Simulation summary

With AM05, we obtain for a neutral missing gold atom (10-fold site) in Au6Cu (No. 123) (28-site supercell, μ_Cu at the Cu-rich limit) (remark: doubtful: it includes the strain energy of another functional's geometry) an energy of formation of 1.53 eV. Calculations on SrPd2Ge2 (No. 139) with r²SCAN yield a near-Fermi-level density of states (DOS, window half-width ≈ 0.2 eV) of 0.523 states/eV per atom. Calculations on Ag4Pt5 (I4/mmm) with GGA-PBEsol yield a formation energy from the elements of 0.05 eV atom⁻¹. With r²SCAN, we obtain for Cr substituting for Pd (site 2 of 3) in vysotskite (PdS) (P42/m) (1 in 16) a cell spin magnetic moment of 4 μB and a max. atomic spin moment ms of 3.451 μB. With rev-vdW-DF2, we obtain for a gold substitutional on tin in PbCl2-type stannous chloride (substitution level 1/8) a substitution energy of 3.23 eV. Calculations on an ordered In0.8Al0.2P0.4As0.6(010) slab (No. 8) (d_slab = 8.4 Å) with r2SCAN+D4+SOC (remark: doubtful: it includes the strain energy of another functional's geometry) yield a γ_surf of 0.76 J m⁻². With r²SCAN, we obtain for Sr4Cd2BiSb3 (No. 8) an electron effective mass m* of 0.12 m0. With r²SCAN, we obtain for Hf2IrAl8 (No. 123) a near-Fermi-level density of states (DOS, window half-width ≈ 0.4 eV) of 0.341 states/eV per atom. With LDA, we obtain for a nickel substitutional on gallium in gallium nitride (GaN) (substitution level 1/18) a cell spin magnetic moment of 3 μB and a max. atomic spin moment ms of 1.593 μB. Calculations on neutral hydrogen at an interstitial site in Nb2IrRh (No. 123) (32-atom simulation cell, with respect to the elemental phases) with r2SCAN+D3(BJ)+SOC (remark: doubtful: it includes the strain energy of another functional's geometry) yield an energy of formation of -0.09 eV. Calculations on Cs5CuBi2 (R-3m) with GGA-PBEsol yield a lowest optical phonon frequency at Γ (imaginary shown as negative) of 24.13 1/cm. Calculations on a selenium substitutional on iron in rhombohedral bismuth ferrite (No. 161) (substitution level 1/8) with PBEsol+DMFT yield a maximum long-time d-shell magnetic moment in the paramagnetic phase of 4.743 μB and a maximum instantaneous local moment of a d shell of 4.767 μB.